| Formula | Space group | Theory | Remark | Energy of mixing from YAlO3 and InAlO3 in the R-3c structure [meV/atom] |
|---|---|---|---|---|
| YInAl2O6 | R32 | LAK | doubtful: it includes the strain energy of another functional's geometry | 13.48 |